{"compound": "La4TeSeS2", "space_group": "P2/m", "method": "r2SCAN+rVV10", "position of the reflectivity dip [nm]": 480, "reflectivity at the bottom of the spectral dip [%]": 15}